Calculated properties

With DFT (r2SCAN), we obtain for the scandium niobium arsenide ScNbAs (No. 129) an E_f of -0.99 eV atom⁻¹.
With PET-OMAD-S (machine-learned potential), we obtain for Li₂HfZn₂In intermetallic (No. 139) a shear modulus (VRH average) of 32.97 GPa, an isotropic Young's modulus in the Voigt–Reuss–Hill (VRH) scheme of 82.23 GPa, a highest Γ-point phonon frequency of the simulation cell of 417.9 cm⁻¹, a mixing energy relative to Li₂HfZn₃ and Li₂HfIn₃ in the P4/mmm structure of 5.704 meV per atom, an isotropic Poisson ratio (VRH) of 0.247 and an aggregate compressional wave velocity VP of 3.635 km/s.
With DD-RSH-CAM, we obtain for Rb4SeTe (R-3m) (-2.4% biaxial strain in the (11-20) plane) a calculated Eg^dir of 3.880 eV.
Calculations on SnCd₄Se₂Te₃ (No. 160) with hybrid DFT (HSE06) yield an E_f of -0.44 eV atom⁻¹.
Calculations on CdHg₄Se₄Te (No. 44) with DFT (r2SCAN) yield an E_f of -0.32 eV atom⁻¹.
With HSE03, we obtain for STO (No. 148) a calculated Eg of 5.12 eV. Measurements on SrTiO3 (perovskite) find a band gap of 3.2 eV (approximate value).
Calculations on Na2InGaS4 (I-4) with r2SCAN+D3(BJ) (remark: without LO-TO splitting) yield a highest-frequency Γ mode without LO–TO splitting of 365 cm⁻¹.
Calculations on La2GaSi2 (P4/mbm) with HISS yield a volume of 24.1 Å³/atom.